cubic lanthanum sesquioxide in No. 206, platinum interstitial (Ptᵢ) by HSE06 (remark: a lower state may be missing; a further charge may be stable; this method missed its lab check) → highest thermodynamically stable charge state 4 e
β-Si3N4(0001) with 6.0 NH2 and 6.0 NH per nm², reaction N-Zr(C5H5)(NMe2)2* + N2H4 → N-Zr(C5H5)(NMe2)(NHNH2)* + HNMe2 (co-reactant's ligand exchange; following N-H* + ZrCp(NMe2)3 → N-Zr(C5H5)(NMe2)2* + HNMe2; the grafted Zr is bonded to one NH of the surface), 1.50 nm² cell by rev-vdW-DF2//r²SCAN+rVV10 (remark: not checked against measurements) → adsorption energy prior to reaction (negative values indicate binding) -0.47 eV, ΔE_rxn (separated reactants → separated products) 0.01 eV, ΔE_rxn (separated reactants → separated products, best site found) -0.48 eV, energy of the adsorbed products relative to the separated reactants, prior to desorption -0.06 eV, energy cost of releasing the product molecule from the surface into the gas phase 0.07 eV
galena (lead monosulfide) in No. 225, sodium interstitial (Naᵢ) by HSE06 + a hydrogenic model with r²SCAN's band mass (remark: a lower state may be missing; spin-orbit coupling matters here, and is left out; this method missed its lab check) → ε(+/0) − E_v 0.80 eV, E_c − ε(+/0) 0.00 eV
silanol-terminated SiO₂(101) in the α-cristobalite structure, α_OH = 4.9 OH/nm² (single silanols only), reaction O-H* + Co(acac)3 → O-Co(acac)2* + Hacac (first ligand exchange), A = 1.63 nm² per surface cell by HSE06-D3(BJ)//r²SCAN+rVV10 (remark: not checked against measurements; a structure isn't fully relaxed) → reaction energy ΔE, separated reactants → separated products, at the most favorable site found -0.18 eV
titanium disilicide in No. 63, vacancy-mediated tin diffusion, on the Si site, paired with a V_Si, axes a < c < b by r2SCAN (remark: not checked against measurements; activation energies built on it missed their lab check) → migration energy along [100] 0.88 eV, upper estimate of the hopping barrier for two-dimensional migration within the (010) plane 0.89 eV, upper bound on the migration barrier for three-dimensional diffusion 2.38 eV, E_saddle,max (solute hops) − E_min (solute–vacancy pair) 0.39 eV
molybdenum in No. 229, ordered In-for-Mo substitution (1 per 16 Mo sites), Mo₁₅In cell in Pm-3m, no net charge, uniaxial-stress tension in [100], other stress components zero by r2SCAN → strain energy at 12.5% tensile strain 180.9 meV/atom, strain energy at 15% tensile strain 234.4 meV/atom
Ca-doped Sr₄Ti₃O₁₀ (Ruddlesden-Popper phase, 1 Sr replaced per 2 formula units), stress-free, space group P1, the ideal Ruddlesden-Popper cell's axes a ≤ b by r²SCAN+rVV10 (remark: not checked against measurements; the cell is polar, so this may be a frozen ferroelectric's response; includes local shifts around the defects) → ionic polarization calculated from formal charges 3.9 μC cm⁻²
non-crystalline In-Ga oxide of metal composition In:Ga = 2:1, O atom (bonded to 4 In at 2.07 to 2.28 Å), defect-free, melt-quenched sample 8 by HSE06 on r²SCAN geometries (remark: such values missed their lab check; a learned potential made the glass) → oxygen-17 quadrupolar coupling C_Q 1.62 MHz
perovskite BaZrO₃ with 2 Al substituting for Zr and 1 O vacancy per 8 formula units, minimum-energy configuration among those tried, full stress relaxation, space group 38 (Amm2) by DD-PBE0 on r²SCAN+rVV10 geometries (remark: not checked against measurements; its symmetry isn't settled) → calculated band gap E_g 4.9 eV
Al(CH3CH(CH2)CH3)3 adsorbed on Al-terminated RuAl(100) precovered with 1.2 dmbd per nm², 1.61 nm² cell, dmbd: 2,3-dimethylbutadiene by rev-vdW-DF2 (remark: this method missed its lab check on clean surfaces; it binds differently on the clean surface) → change in adsorption energy relative to the clean surface (positive = weaker binding) 0.60 eV
the aqueous cleavage of the Si-O bond of SiF3-OSi(OH)3 (a cluster model of SiO2) by HF, 6 further explicit waters, etchant at 1 mol/L, associative path by r²SCAN-D4/SMD//B3LYP-D4 (remark: this method missed its lab check; the change with temperature is unreliable) → lg(k/s⁻¹) per bond from Eyring theory at 80 °C and c(etchant) = 1 mol/L 8.7
α-germanium, arsenic-vacancy complex (AsGe–VGe), net spin moment: 1 μB for charge -2, 0 μB for charge -3 by DD-r²SCAN (remark: less sure for a partly filled level; depends on the cell's size) → ε(2-/3-) − E_v 0.58 eV, E_c − ε(2-/3-) 0.12 eV
tantalum disilicide in No. 180, unsupported nanowire of diameter 1.18 nm with its axis along [21̄1̄0], made, Ta₁₂Si₂₄ per period, 36 atoms in total by PBEsol on rescaled r²SCAN geometries (remark: partly reconstructed from the ideal cut) → maximum magnetic moment per atomic site 0.11 μB, lowest signed atom-resolved magnetic moment (positive along the largest moment) -0.01 μB, summed site magnetic moments Σm_i per 36-atom cell 0.24 μB
the gas-phase reaction NbCl5(AsH3) → NbCl5 + AsH3 by ωB97M-V//PBE0-D3(BJ) (remark: not checked against measurements) → Gibbs free energy of reaction at 298 K and 1 bar -1 kJ mol⁻¹, Gibbs free energy of reaction at 500 K and 1 bar -31 kJ mol⁻¹, Gibbs free energy of reaction at 700 K and 1 bar -60 kJ mol⁻¹
zinc-blende GaSb in F-43m, Bi on Ga's site by HSE06 (remark: an unsure finite-size correction; unreliable, as a larger cell changes the relaxation energy greatly) → lattice relaxation energy for hole capture by the 0 charge state 0.43 eV, average phonon energy ⟨ħω⟩ for hole trapping at a defect of charge 0 9 meV
elementary step RuCl₄(ads) → RuCl₃(ads) + Cl(ads) on CsCl-structured RuSi(110) terminated by both Ru and Si, at Ru precoverage of 16.5 nm⁻², in-plane cell area 0.97 nm² by rev-vdW-DF2 (remark: the program warned about an electronic state) → Ru-Cl bond length in the transition state (breaking bond) 3.20 Å, magnitude of the imaginary vibrational wavenumber at the saddle point, slab kept rigid 37 cm^-1, net QTAIM charge on the adsorbate in the transition state -1.30 e, zero-point vibrational energy correction to the forward reaction barrier -0.01 eV